DFT results

DFT-r2SCAN run on Hf3Ru4In (space group Im-3m) finished: shear modulus G = 102 GPa, Young's modulus = 263 GPa
DFT-r2SCAN run on SrMg2Cd9 (space group I41/amd) finished: formation energy per atom = -0.2 eV atom⁻¹
DFT-HSE06 run on Sc12Al11SbN24 (space group Pm) finished: volume per atom = 12 Å3/atom
DFT-r2SCAN run on Sc3Rh2In3 (space group P-62m), (21-30) surface finished: surface formation energy = 1.3 J m⁻²